Q: What does r²SCAN+rVV10 give for the reaction SiH3(NiPr2) → SiH2(NiPr2)* + H* (SiH3(NiPr2) = (diisopropylamino)silane) at a full inhibitor layer of aniline (bound by aniline → C6H6N* + ½ H2; 1.9 per nm²), less one molecule per cell, on bare Ru(0001) (1.57 nm² cell) (remark: not checked against measurements; other bonds change too)?
A: The final-state energy with products adsorbed, relative to reactants at infinite separation is -4.50 eV.

Q: What does r²SCAN+rVV10 give for the reaction O-H* + MoO2Br2 → O-MoO2Br* + HBr at a full inhibitor layer of bis(dimethylamino)dimethylsilane (bound by SiMe2(NMe2)2 + H* → SiC4H12N* + C2H7N; 2.1 per nm²) on a-SiO2 slab with 4.1 surface OH per nm² (lateral cell area: 1.45 nm²) (remark: not checked against measurements; one patch of a glass that a learned potential made; the slab has a lower form)?
A: The final-state energy with products adsorbed, relative to reactants at infinite separation is -0.16 eV and the overall energy change of reaction from isolated reactants to isolated products is -0.08 eV.

Q: What does rev-vdW-DF2 give for the reaction MoCp(CO)2(NO)* → MoCp(CO)(NO)* + CO* on Mo(111) (remark: this method puts whole depositions too far uphill)?
A: The reaction energy for separately adsorbed reactants and products is -0.30 eV.

Q: What does optB88-vdW//rev-vdW-DF2 give for *CH2C(O)CHC(CH2)O → *CH2C(O)CHC(CH)O + *H on Rh(111) predosed with iodine to 3.0 atoms nm⁻² (simulation cell of 1.01 nm² in the surface plane) (remark: not checked against measurements)?
A: The reaction energy for separately adsorbed reactants and products is 0.47 eV.